At the DFT (PBEsol) level, monoclinic RhPtCo3Al10 in Pm shows a mean density of states in a window of roughly ±0.4 eV centred on EF of 0.420 states/eV per atom.
At the SCAN level, P replacing C (P_{C}) in trigonal Hf3CN2 in P-3m1 (1-in-4 replacement) shows a mean density of states in a window of roughly ±0.4 eV centred on EF of 0.272 states/eV per atom.
At the revPBE level, a substitutional P impurity (P_{Sn}) (site 1 of 2) in hexagonal Sn in P6_3/mmc (3.12% P doping) shows a mean density of states in a window of roughly ±0.4 eV centred on EF of 0.169 states/eV per atom.
At the DFT-LDA level, hexagonal TiNbAlC in P-6m2 shows a mean density of states in a window of roughly ±0.4 eV centred on EF of 0.354 states/eV per atom.
According to DFT (PBEsol), a neutral vacant vanadium site (Va_{V}) in tetragonal TaVC2 in P4/mmm (32-atom supercell) has a mean density of states in a window of roughly ±0.4 eV centred on EF of 0.431 states/eV per atom.
According to DFT (PBEsol), μ-Ta6Fe7 has a mean density of states in a window of roughly ±0.4 eV centred on EF of 1.067 states/eV per atom, a near-EF spin polarization of -8.34 % and a maximum atom-resolved spin moment of 1.308 Bohr magnetons.
According to DFT (PBE), monoclinic SrCaZr2Al8 in Cm has a mean density of states in a window of roughly ±0.4 eV centred on EF of 0.478 states/eV per atom.
According to DFT-LDA, P replacing C (P_{C}) in tetragonal Si3C2Ge in I-4m2 (1-in-10 replacement) has a mean density of states in a window of roughly ±0.4 eV centred on EF of 0.194 states/eV per atom.
According to GFN1-xTB (tight binding), orthorhombic NbWMo2S8 in Pmm2 has a mean density of states in a window of roughly ±0.4 eV centred on EF of 0.367 states/eV per atom.
According to DFT (PBEsol), Br replacing Te (Br_{Te}) (next to 3 Pt) in trigonal PtPdTe4 in P-3m1 (1-in-16 replacement) has a mean density of states in a window of roughly ±0.4 eV centred on EF of 0.460 states/eV per atom.
According to DFT (PBE), a neutral vacant Ti site (Va_{Ti}) (5-fold site) in tetragonal Ba2YTi3O8 in P4/mmm (28-atom supercell) has a mean density of states in a window of roughly ±0.4 eV centred on EF of 0.277 states/eV per atom.
According to r2SCAN meta-GGA, Ni substituting for Pd in FePd in R-3m (25% Ni) has a mean density of states in a window of roughly ±0.4 eV centred on EF of 0.809 states/eV per atom, a near-EF spin polarization of -68.67 %, a total magnetic moment per cell of 13.46 Bohr magnetons and a maximum atom-resolved spin moment of 3.046 Bohr magnetons.
At the DFT (PBEsol) level, a neutral vacant Ta site (Va_{Ta}) in a sheet of TaNbS2Se2 (36-atom supercell) shows a mean density of states in a window of roughly ±0.4 eV centred on EF of 0.444 states/eV per atom.
At the DFT (PBEsol) level, a neutral vacant Ta site (Va_{Ta}) in hexagonal BaTaS3 in P6_3/mmc (30-atom supercell) (remark: doubtful) shows a mean density of states in a window of roughly ±0.4 eV centred on EF of 0.107 states/eV per atom.
According to DFT (PBE), neutral Li on the P site (Li_{P}) in tetragonal Li2Fe2PAs in P4mm (24-atom supercell) has a mean density of states in a window of roughly ±0.4 eV centred on EF of 0.493 states/eV per atom, a near-EF spin polarization of -23.20 %, a total magnetic moment per cell of 6.004 Bohr magnetons and a maximum atom-resolved spin moment of 1.884 Bohr magnetons.
According to DFT-LDA, Zn replacing Si (Zn_{Si}) in orthorhombic Ti2SiGe in Pmmm (1-in-8 replacement) has a mean density of states in a window of roughly ±0.4 eV centred on EF of 0.630 states/eV per atom.